{"formula": "MnPd7", "sg": "Fm-3m", "xc": "DFT-HSE06", "remark": "not the ground state", "average DOS within approximately ±0.2 eV of the Fermi level [states/eV per atom]": 0.546, "modulus of rigidity (Hill average) [GPa]": 54.94, "VRH-averaged elastic modulus E [GPa]": 148.2, "stiffness matrix element C11 [GPa]": 209.8, "stiffness matrix element C12 [GPa]": 140.7, "stiffness matrix element C44 [GPa]": 74.99}
{"formula": "Mn2NiAl3", "sg": "P4/mmm", "xc": "DFT-r2SCAN", "average DOS within approximately ±0.2 eV of the Fermi level [states/eV per atom]": 0.438, "spin polarisation in the vicinity of the Fermi level [%]": -12.50, "largest on-site spin moment [Bohr magnetons]": 2.892}
{"formula": "Ta6CuSn", "sg": "Pm-3", "xc": "DFT-r2SCAN", "remark": "doubtful: the average over energy may be far from the value at the Fermi level itself, and can even change the other way", "average DOS within approximately ±0.2 eV of the Fermi level [states/eV per atom]": 1.274}
{"formula": "Ag2CdPbTe4", "sg": "I-42m, tetragonal", "xc": "TM", "average DOS within approximately ±0.2 eV of the Fermi level [states/eV per atom]": 0.230}
{"formula": "Rh2CuV", "sg": "Fm-3m", "xc": "r2SCAN+SOC", "remark": "doubtful: the average over energy may be far from the value at the Fermi level itself, and can even change the other way", "average DOS within approximately ±0.2 eV of the Fermi level [states/eV per atom]": 0.362}
{"formula": "TiIr2", "sg": "Cmmm, orthorhombic", "xc": "r2SCAN+rVV10", "average DOS within approximately ±0.2 eV of the Fermi level [states/eV per atom]": 0.562}
{"formula": "TaMo4N5", "sg": "Amm2, orthorhombic", "xc": "AM05", "average DOS within approximately ±0.2 eV of the Fermi level [states/eV per atom]": 0.468}
{"formula": "Sr4MgAg", "sg": "P4/mmm, tetragonal", "case": "in the unit cell of Ca4MgAg", "xc": "r2SCAN+SOC", "average DOS within approximately ±0.2 eV of the Fermi level [states/eV per atom]": 0.881}